Simulation summary

r²SCAN+rVV10 predicts that Ba2Pt2Al [No. 166] has a nearest-neighbour Pt–Al distance of 2.59 Å and a nearest-neighbour Ba–Pt distance of 3.23 Å. r²SCAN predicts that Mn6GaGe [No. 187] has a distance between nearest manganese atoms of 2.68 Å, a nearest-neighbour Mn–Ga distance of 2.69 Å and a nearest-neighbour Mn–Ge distance of 2.69 Å.